Relaxed structures from a DFT study of the reaction O-H* + O-Ge(OH)3* → (O)2Ge(OH)2* + H2O (condensation; following O-H* + GeCl4 → O-GeCl3* + HCl and then O-GeCl3* + H2O → O-GeCl2(OH)* + HCl and then O-GeCl2(OH)* + H2O → O-GeCl(OH)2* + HCl and then O-GeCl(OH)2* + H2O → O-Ge(OH)3* + HCl; the grafted Ge is bonded to one O of the surface) on amorphous SiO2 with 4.1 OH per nm²

They can include metastable forms, forms that only their symmetry keeps from distorting, and reference structures, such as a clean host or a free molecule. Many lattices were held, and may come from another functional. Learned potentials proposed many of the starting structures, and made any amorphous part.

A slab (1 Ge, 14 H, 63 O and 29 Si atoms), relaxed in r2SCAN+rVV10 with the first 34 atoms held:
107
Lattice="12.0481 0 0 -0.1842 12.0409 0 0 0 25" pbc="T T F"
H 6.495 8.504 6
H 1.397 2.37 6.221
H 5.891 4.253 6.189
H 11.44 11.547 6.236
O 0.269 11.591 6.618
O 0.771 2.226 6.933
O 8.161 3.645 7.092
H 10.633 4.226 7.212
Si 6.606 3.958 7.436
Si 6.571 8.685 7.449
Si 0.771 0.764 7.654
O 7.192 10.182 7.744
H 2.94 4.14 7.884
Si 9.444 3.98 8.027
O 5.941 2.668 8.148
O 7.549 7.546 8.092
O 5.076 8.57 8.086
O 2.237 0.405 8.21
O 6.488 5.182 8.481
O 9.145 0.083 8.704
O 11.695 0.874 8.784
O 9.067 5.368 8.81
O 3.884 10.753 8.875
O 9.703 2.679 8.951
Si 7.654 6.183 8.968
Si 7.948 10.878 9.001
Si 3.326 0.06 9.347
Si 10.2 1.178 9.301
Si 4.285 9.267 9.312
O 8.806 9.659 9.647
O 2.968 8.441 9.835
O 6.863 11.426 10.101
O 5.329 9.28 10.562
O 2.308 11.819 10.685
Si 3.01 4.292 9.329
O 2.999 5.888 9.455
O 4.473 1.164 9.66
Si 5.365 2.517 9.674
O 4.384 3.751 9.988
O 1.804 3.575 10.143
O 7.303 6.445 10.521
Si 2.848 7.017 10.571
O 6.517 2.617 10.833
O 10.332 1.093 10.903
Si 9.208 9.481 11.211
O 1.409 6.785 11.284
O 11.726 3.267 11.546
O 10.689 10.013 11.493
O 4.144 7.018 11.564
Si 1.298 3.303 11.664
O 9.009 7.968 11.708
Si 7.103 11.477 11.705
O 9.026 3.171 11.795
Si 10.445 2.36 11.918
Si 7.658 7.1 11.945
Si 4.959 8.395 11.907
Si 7.595 2.427 12.037
Si 2.014 0.279 12.144
O 7.939 0.85 12.075
O 8.188 10.361 12.107
O 1.956 1.912 12.218
O 0.336 11.789 12.38
O 6.408 7.996 12.503
O 1.711 4.563 12.627
O 5.858 11.267 12.716
Si 1.182 6.107 12.75
O 3.952 9.24 12.841
Si 11.435 10.572 12.814
O 7.961 6.019 13.091
O 0.234 9.304 13.342
O 2.772 11.615 13.268
O 10.717 1.819 13.404
O 11.724 6.113 13.354
O 7.118 2.739 13.562
O 1.967 7.163 13.72
O 10.375 11.214 13.89
Si 3.354 10.256 13.953
Si 1.153 8.435 14.366
H 7.992 10.277 14.422
Si 5.956 11.203 14.364
Si 10.334 0.685 14.486
Si 8.298 6.257 14.662
O 9.719 7.032 14.799
O 7.13 10.18 14.847
O 6.253 0.657 14.934
O 8.789 0.976 14.873
Si 7.386 1.801 14.883
Si 11.244 6.502 14.886
O 2.265 9.487 14.88
O 4.568 10.634 14.937
O 8.41 4.815 15.341
H 7.047 8.062 15.269
O 7.149 7.113 15.441
O 0.126 7.751 15.414
O 11.296 0.789 15.782
O 11.46 5.223 15.835
H 11.347 1.644 16.219
O 7.215 2.614 16.266
H 10.781 4.87 16.43
Ge 7.925 4.1 16.877
H 6.721 6.02 17.029
O 9.562 3.912 17.524
O 6.821 5.248 17.617
H 9.552 3.612 18.439
H 6.85 2.29 18.545
O 7.31 3.073 18.876
H 6.62 3.706 19.121

A slab (1 Ge, 12 H, 62 O and 29 Si atoms), relaxed in r2SCAN+rVV10 with the first 34 atoms held:
104
Lattice="12.0481 0 0 -0.1842 12.0409 0 0 0 25" pbc="T T F"
H 6.495 8.504 6
H 1.397 2.37 6.221
H 5.891 4.253 6.189
H 11.44 11.547 6.235
O 0.269 11.591 6.618
O 0.771 2.226 6.933
O 8.161 3.645 7.092
H 10.633 4.226 7.212
Si 6.606 3.958 7.436
Si 6.571 8.685 7.449
Si 0.771 0.764 7.654
O 7.192 10.182 7.744
H 2.94 4.14 7.884
Si 9.444 3.98 8.027
O 5.941 2.668 8.148
O 7.549 7.546 8.092
O 5.076 8.57 8.086
O 2.237 0.405 8.21
O 6.488 5.182 8.481
O 9.145 0.083 8.704
O 11.695 0.874 8.784
O 9.067 5.368 8.81
O 3.884 10.753 8.875
O 9.703 2.679 8.951
Si 7.654 6.183 8.968
Si 7.948 10.878 9.001
Si 3.326 0.06 9.347
Si 10.2 1.178 9.301
Si 4.285 9.267 9.312
O 8.806 9.659 9.647
O 2.968 8.441 9.835
O 6.863 11.426 10.101
O 5.329 9.28 10.562
O 2.308 11.819 10.685
Si 3.008 4.284 9.323
O 3.011 5.883 9.436
O 4.475 1.163 9.661
Si 5.363 2.518 9.669
O 4.376 3.745 9.991
O 1.796 3.566 10.131
O 7.341 6.426 10.545
Si 2.862 7.01 10.548
O 6.525 2.645 10.809
O 10.341 1.093 10.904
O 1.414 6.778 11.245
Si 9.183 9.494 11.223
O 10.659 10.04 11.505
O 11.745 3.254 11.581
O 4.144 7.011 11.556
Si 1.316 3.286 11.659
O 9.012 7.979 11.729
Si 7.082 11.495 11.707
O 9.045 3.188 11.751
Si 10.446 2.357 11.923
Si 4.962 8.387 11.905
O 7.922 0.874 12.049
Si 7.61 2.455 12.003
Si 7.678 7.087 11.98
Si 1.999 0.27 12.139
O 8.151 10.367 12.11
O 1.974 1.902 12.218
O 0.314 11.801 12.37
O 6.4 7.969 12.509
O 1.767 4.554 12.602
Si 1.212 6.085 12.696
O 5.811 11.315 12.693
Si 11.407 10.596 12.824
O 3.955 9.22 12.854
O 8.002 6.059 13.181
O 11.748 6.045 13.291
O 0.2 9.313 13.345
O 2.732 11.582 13.261
O 10.657 1.824 13.42
O 7.158 2.816 13.523
O 1.947 7.152 13.695
O 10.376 11.235 13.919
Si 3.328 10.237 13.951
Si 1.12 8.425 14.338
Si 5.864 11.325 14.347
Si 10.249 0.697 14.505
Si 8.314 6.416 14.748
H 7.974 10.638 14.724
O 6.091 0.807 14.845
O 8.658 0.891 14.774
Si 7.328 1.837 14.832
Si 11.449 6.288 14.885
H 7.336 8.563 14.897
O 2.244 9.451 14.875
O 7.061 10.381 14.896
O 4.518 10.674 14.93
O 9.884 6.212 15.089
O 8.036 7.938 15.134
O 0.095 7.692 15.371
O 7.558 5.354 15.704
O -0.006 5.066 15.798
O 11.092 0.856 15.867
O 7.248 2.671 16.201
O 9.839 3.451 16.343
H 10.557 4.111 16.317
H 0.82 5.193 16.27
H 10.848 1.655 16.359
Ge 8.22 4.042 16.663
O 8.055 4.428 18.354
H 7.396 5.119 18.49

A slab (1 Ge, 12 H, 62 O and 29 Si atoms), relaxed in r2SCAN+rVV10 with the first 34 atoms held:
104
Lattice="12.0481 0 0 -0.1842 12.0409 0 0 0 25" pbc="T T F"
H 6.495 8.504 6
H 1.397 2.37 6.221
H 5.891 4.253 6.189
H 11.44 11.547 6.235
O 0.269 11.591 6.618
O 0.771 2.226 6.933
O 8.161 3.645 7.092
H 10.633 4.226 7.212
Si 6.606 3.958 7.436
Si 6.571 8.685 7.449
Si 0.771 0.764 7.654
O 7.192 10.182 7.744
H 2.94 4.14 7.884
Si 9.444 3.98 8.027
O 5.941 2.668 8.148
O 7.549 7.546 8.092
O 5.076 8.57 8.086
O 2.237 0.405 8.21
O 6.488 5.182 8.481
O 9.145 0.083 8.704
O 11.695 0.874 8.784
O 9.067 5.368 8.81
O 3.884 10.753 8.875
O 9.703 2.679 8.951
Si 7.654 6.183 8.968
Si 7.948 10.878 9.001
Si 3.326 0.06 9.347
Si 10.2 1.178 9.301
Si 4.285 9.267 9.312
O 8.806 9.659 9.647
O 2.968 8.441 9.835
O 6.863 11.426 10.101
O 5.329 9.28 10.562
O 2.308 11.819 10.685
Si 3.01 4.284 9.322
O 3.017 5.883 9.433
O 4.475 1.162 9.66
Si 5.363 2.517 9.668
O 4.377 3.744 9.992
O 1.798 3.568 10.131
O 7.342 6.425 10.544
Si 2.864 7.009 10.546
O 6.528 2.643 10.802
O 10.342 1.094 10.904
O 1.414 6.773 11.236
Si 9.182 9.496 11.225
O 10.653 10.049 11.515
O 11.747 3.257 11.578
O 4.144 7.011 11.555
O 9.045 3.19 11.746
Si 1.318 3.287 11.658
O 9.015 7.979 11.724
Si 7.081 11.496 11.707
Si 10.447 2.362 11.92
Si 4.964 8.386 11.906
Si 7.61 2.458 11.998
Si 7.682 7.086 11.979
Si 1.999 0.269 12.14
O 7.922 0.875 12.052
O 8.147 10.366 12.111
O 1.975 1.903 12.217
O 0.313 11.805 12.376
O 6.402 7.965 12.507
O 1.769 4.555 12.601
Si 1.212 6.087 12.69
O 5.81 11.317 12.694
Si 11.399 10.606 12.835
O 3.962 9.219 12.857
O 8.012 6.056 13.178
O 11.749 6.043 13.285
O 2.732 11.579 13.259
O 10.655 1.838 13.421
O 0.187 9.322 13.362
O 7.149 2.828 13.512
O 1.944 7.159 13.685
O 10.371 11.254 13.929
Si 3.33 10.235 13.952
Si 1.116 8.426 14.339
Si 5.863 11.332 14.348
Si 10.24 0.718 14.51
Si 8.332 6.431 14.739
H 7.973 10.624 14.694
O 6.085 0.817 14.838
O 8.651 0.923 14.782
Si 7.313 1.858 14.826
Si 11.457 6.274 14.882
H 7.363 8.568 14.917
O 2.244 9.449 14.874
O 7.061 10.395 14.906
O 4.517 10.681 14.932
O 9.892 6.183 15.092
O 8.113 7.977 15.07
O 0.097 7.68 15.37
O 7.538 5.408 15.705
O -0.005 5.05 15.793
O 11.075 0.894 15.876
O 7.212 2.703 16.186
H 0.87 5.124 16.181
H 10.823 1.695 16.36
H 10.491 4.166 16.377
O 9.783 3.503 16.46
Ge 8.137 4.097 16.682
O 7.786 4.54 18.331
H 8.154 3.905 18.955

A slab (1 Ge, 12 H, 62 O and 29 Si atoms), relaxed in r2SCAN+rVV10 with the first 34 atoms held:
104
Lattice="12.0481 0 0 -0.1842 12.0409 0 0 0 25" pbc="T T F"
H 6.495 8.504 6
H 1.397 2.37 6.221
H 5.891 4.253 6.189
H 11.44 11.547 6.235
O 0.269 11.591 6.618
O 0.771 2.226 6.933
O 8.161 3.645 7.092
H 10.633 4.226 7.212
Si 6.606 3.958 7.436
Si 6.571 8.685 7.449
Si 0.771 0.764 7.654
O 7.192 10.182 7.744
H 2.94 4.14 7.884
Si 9.444 3.98 8.027
O 5.941 2.668 8.148
O 7.549 7.546 8.092
O 5.076 8.57 8.086
O 2.237 0.405 8.21
O 6.488 5.182 8.481
O 9.145 0.083 8.704
O 11.695 0.874 8.784
O 9.067 5.368 8.81
O 3.884 10.753 8.875
O 9.703 2.679 8.951
Si 7.654 6.183 8.968
Si 7.948 10.878 9.001
Si 3.326 0.06 9.347
Si 10.2 1.178 9.301
Si 4.285 9.267 9.312
O 8.806 9.659 9.647
O 2.968 8.441 9.835
O 6.863 11.426 10.101
O 5.329 9.28 10.562
O 2.308 11.819 10.685
Si 3.03 4.29 9.322
O 3.045 5.887 9.44
O 4.472 1.161 9.658
Si 5.362 2.509 9.656
O 4.395 3.746 9.997
O 1.823 3.565 10.125
O 7.335 6.403 10.545
Si 2.859 7.012 10.552
O 6.549 2.608 10.764
O 10.357 1.104 10.903
O 1.4 6.765 11.216
Si 9.169 9.484 11.228
O 11.758 3.285 11.525
O 10.631 10.054 11.54
Si 1.328 3.298 11.648
O 4.128 7.026 11.576
O 9.055 3.202 11.716
O 9.02 7.957 11.688
Si 7.086 11.503 11.71
Si 7.636 2.442 11.945
Si 10.468 2.393 11.889
Si 4.975 8.386 11.915
O 7.979 0.867 12.049
Si 7.694 7.067 11.976
Si 1.988 0.266 12.139
O 8.111 10.336 12.11
O 1.962 1.902 12.214
O 0.299 11.808 12.38
O 6.412 7.944 12.5
O 1.764 4.565 12.593
Si 1.178 6.093 12.678
O 5.822 11.41 12.721
O 4.018 9.242 12.891
Si 11.369 10.626 12.857
O 8.037 6.038 13.175
O 11.715 6.04 13.264
O 2.717 11.571 13.259
O 10.695 1.909 13.402
O 7.109 2.839 13.429
O 0.14 9.361 13.437
O 1.909 7.18 13.656
O 10.315 11.319 13.908
Si 3.34 10.245 13.971
H 5.291 4.174 14.056
Si 1.085 8.419 14.362
Si 5.881 11.41 14.377
Si 10.29 0.794 14.494
Si 8.393 6.532 14.709
H 7.999 10.728 14.698
Si 7.365 1.976 14.812
O 8.444 8.139 14.784
H 7.657 8.702 14.846
O 6.172 0.887 14.913
O 8.732 1.096 14.857
O 4.987 4.407 14.944
Si 11.448 6.193 14.889
O 2.251 9.432 14.87
O 7.093 10.472 14.914
O 4.519 10.767 14.94
O 9.877 6.039 15.117
O 0.067 7.63 15.365
O 0.094 4.973 15.707
O 7.33 5.906 15.742
O 11.234 0.895 15.797
O 7.317 3.046 16.012
H 0.999 5.097 16.006
Ge 6.334 4.523 16.058
H 11.305 1.748 16.234
O 5.737 4.759 17.673
H 5.377 3.946 18.042

A slab (1 Ge, 12 H, 62 O and 29 Si atoms), relaxed in r2SCAN+rVV10 with the first 34 atoms held:
104
Lattice="12.0481 0 0 -0.1842 12.0409 0 0 0 25" pbc="T T F"
H 6.495 8.504 6
H 1.397 2.37 6.221
H 5.891 4.253 6.189
H 11.44 11.547 6.236
O 0.269 11.59 6.618
O 0.771 2.226 6.933
O 8.161 3.645 7.092
H 10.634 4.226 7.212
Si 6.606 3.958 7.436
Si 6.571 8.685 7.449
Si 0.771 0.764 7.654
O 7.192 10.182 7.744
H 2.94 4.14 7.884
Si 9.444 3.98 8.027
O 5.941 2.668 8.148
O 7.549 7.546 8.092
O 5.076 8.57 8.086
O 2.237 0.405 8.21
O 6.488 5.182 8.481
O 9.145 0.083 8.704
O 11.695 0.874 8.784
O 9.067 5.368 8.81
O 3.884 10.753 8.875
O 9.703 2.679 8.951
Si 7.654 6.183 8.968
Si 7.948 10.878 9
Si 3.326 0.06 9.346
Si 10.2 1.178 9.301
Si 4.285 9.267 9.312
O 8.806 9.659 9.647
O 2.968 8.441 9.835
O 6.863 11.426 10.101
O 5.329 9.28 10.562
O 2.308 11.819 10.685
Si 3.01 4.285 9.322
O 3.022 5.884 9.429
O 4.475 1.161 9.66
Si 5.362 2.517 9.668
O 4.375 3.743 9.992
O 1.795 3.573 10.131
O 7.343 6.425 10.544
Si 2.866 7.008 10.544
O 6.527 2.644 10.801
O 10.341 1.095 10.904
O 1.414 6.77 11.23
Si 9.18 9.495 11.226
O 10.651 10.049 11.517
O 11.747 3.255 11.579
O 4.143 7.011 11.556
O 9.044 3.19 11.746
Si 1.317 3.288 11.658
O 9.013 7.978 11.726
Si 7.079 11.497 11.707
Si 10.446 2.361 11.921
Si 4.964 8.385 11.906
Si 7.608 2.459 11.997
Si 7.681 7.083 11.981
Si 1.997 0.269 12.139
O 7.92 0.876 12.051
O 8.145 10.366 12.112
O 1.975 1.902 12.215
O 0.311 11.806 12.374
O 6.401 7.962 12.508
O 1.767 4.555 12.603
Si 1.21 6.088 12.685
O 5.809 11.317 12.693
Si 11.397 10.607 12.836
O 3.961 9.219 12.857
O 8.01 6.049 13.177
O 11.747 6.046 13.28
O 2.729 11.578 13.259
O 10.654 1.838 13.422
O 0.185 9.323 13.364
O 7.144 2.829 13.51
O 1.943 7.159 13.68
O 10.37 11.256 13.931
Si 3.328 10.235 13.952
Si 1.115 8.424 14.338
Si 5.86 11.332 14.347
Si 10.235 0.719 14.512
Si 8.332 6.424 14.739
H 7.968 10.602 14.675
O 6.079 0.818 14.835
O 8.646 0.925 14.778
Si 7.307 1.858 14.823
Si 11.457 6.271 14.879
H 7.345 8.547 14.923
O 2.243 9.446 14.873
O 7.056 10.396 14.908
O 4.514 10.683 14.932
O 9.892 6.182 15.092
O 8.111 7.973 15.059
O 0.098 7.675 15.368
O 7.541 5.405 15.712
O -0.016 5.039 15.786
O 11.062 0.895 15.882
H 0.892 5.047 16.096
O 7.204 2.701 16.184
H 10.804 1.696 16.364
H 10.488 4.157 16.37
O 9.781 3.495 16.47
Ge 8.134 4.088 16.688
O 7.776 4.519 18.338
H 8.185 3.908 18.96

A slab (1 Ge, 12 H, 62 O and 29 Si atoms), relaxed in r2SCAN+rVV10 with the first 34 atoms held:
104
Lattice="12.0481 0 0 -0.1842 12.0409 0 0 0 25" pbc="T T F"
H 6.495 8.504 6
H 1.397 2.37 6.221
H 5.891 4.253 6.189
H 11.44 11.547 6.235
O 0.269 11.591 6.618
O 0.771 2.226 6.933
O 8.161 3.645 7.092
H 10.633 4.226 7.212
Si 6.606 3.958 7.436
Si 6.571 8.685 7.449
Si 0.771 0.764 7.654
O 7.192 10.182 7.744
H 2.94 4.14 7.884
Si 9.444 3.98 8.027
O 5.941 2.668 8.148
O 7.549 7.546 8.092
O 5.076 8.57 8.086
O 2.237 0.405 8.21
O 6.488 5.182 8.481
O 9.145 0.083 8.704
O 11.695 0.874 8.784
O 9.067 5.368 8.81
O 3.884 10.753 8.875
O 9.703 2.679 8.951
Si 7.654 6.183 8.968
Si 7.948 10.878 9.001
Si 3.326 0.06 9.347
Si 10.2 1.178 9.301
Si 4.285 9.267 9.312
O 8.806 9.659 9.647
O 2.968 8.441 9.835
O 6.863 11.426 10.101
O 5.329 9.28 10.562
O 2.308 11.819 10.685
Si 3.003 4.294 9.33
O 2.998 5.891 9.459
O 4.474 1.163 9.661
Si 5.361 2.519 9.669
O 4.375 3.747 9.989
O 1.793 3.591 10.153
O 7.302 6.451 10.522
Si 2.852 7.019 10.574
O 6.523 2.635 10.813
O 10.335 1.093 10.905
Si 9.207 9.485 11.213
O 1.416 6.792 11.295
O 10.69 10.016 11.49
O 11.725 3.263 11.572
O 4.145 7.021 11.569
Si 1.296 3.308 11.674
O 9.006 7.972 11.717
Si 7.1 11.479 11.706
O 9.03 3.17 11.809
Si 10.445 2.349 11.934
Si 7.655 7.103 11.947
Si 4.959 8.4 11.911
Si 7.589 2.433 12.022
Si 2.02 0.288 12.143
O 7.932 0.858 12.052
O 8.191 10.368 12.109
O 1.967 1.921 12.218
O 0.338 11.804 12.369
O 6.404 7.99 12.515
O 1.702 4.569 12.644
O 5.86 11.268 12.722
Si 1.185 6.116 12.759
O 3.947 9.244 12.84
Si 11.445 10.582 12.803
O 7.961 6.002 13.078
O 11.717 6.134 13.35
O 0.261 9.317 13.314
O 2.775 11.625 13.268
O 10.718 1.807 13.422
O 7.08 2.744 13.535
O 1.961 7.168 13.74
O 10.399 11.211 13.895
Si 3.36 10.268 13.954
Si 1.164 8.464 14.362
Si 5.95 11.217 14.375
Si 10.299 0.67 14.498
H 7.998 10.31 14.461
Si 8.382 6.155 14.633
O 8.728 0.936 14.788
Si 7.346 1.791 14.846
O 9.72 7.066 14.761
O 6.187 0.685 14.925
Si 11.257 6.572 14.873
O 2.271 9.506 14.886
O 7.132 10.224 14.878
O 4.569 10.629 14.942
O 8.742 4.679 15.178
O 0.117 7.815 15.414
H 6.968 7.707 15.453
O 7.203 6.776 15.566
H 11.105 4.508 15.706
O 11.151 0.813 15.856
O 11.492 5.362 15.925
O 7.272 2.64 16.218
H 10.842 1.492 16.474
Ge 8.371 3.895 16.701
O 9.853 3.11 17.245
H 7.336 5.733 17.487
H 10.321 3.652 17.894
O 7.766 4.975 17.916
